compound, symmetry, theory, formation energy per atom [eV/atom]
LiNi4Zn8, I4/mmm, DFT (r2SCAN), -0.23
LuMn3B2, P6/mmm, DFT (r2SCAN), -0.34
Dy3Rh2In3, P-62m, r²SCAN+rVV10, -0.79
chalcopyrite CuAlS2, -, DFT (r2SCAN), -0.98
Dy4Ni3Ir, Pmm2, DFT (r2SCAN), -0.56
Pb4HfTi3O12, I4mm, hybrid DFT (HSE06), -2.41
GaGeO2, R3m, DFT (r2SCAN), -1.46
AgAlTeS, Cc, r²SCAN+rVV10, -0.62